Q: What does mTASK give for MgTl2Se4 (magnesium thallium selenide) [R-3m]?
A: The average electron effective mass is 0.12 m0.

Q: What does DFT (PBEsol) give for Mg3CdZn4Se8 (magnesium cadmium zinc selenide) [P3m1]?
A: The average electron effective mass is 0.11 m0.

Task: estimate the AM05 result for BaSrPb2O6 (barium strontium lead oxide) [I-42m] (remark: doubtful: the gap is so narrow that the bands may be inverted).
Answer: average electron effective mass 0.22 m0

Q: What does DFT (r2SCAN) give for KNaCdTe2 (potassium sodium cadmium telluride) [I-4m2]?
A: The average electron effective mass is 0.18 m0.